Calculated properties

Ca2BiO4 (Pbam) / DFT (r2SCAN) / permittivity at 633 nm (ε1) 4.5 / permittivity at 633 nm (ε2) 0.05
K4Fe4(PO4)5 (Cc) / r2SCAN+U / volume 13.7 Å³ per atom
CsIn2NpCl6 (R3) / r2SCAN+rVV10 / electron density of states mass 18 m_e / effective density of conduction states at 300 K 1.9e+21 per cm³ / distance to the next conduction band of its spin 0.10 eV / distance to the conduction bottom of the other spin 0.57 eV / hole density of states mass 17 m_e / effective density of valence states at 300 K 1.8e+21 per cm³
Mg2RhSn2 (C2/m) / DFT (r2SCAN) / energy of formation -0.33 eV per atom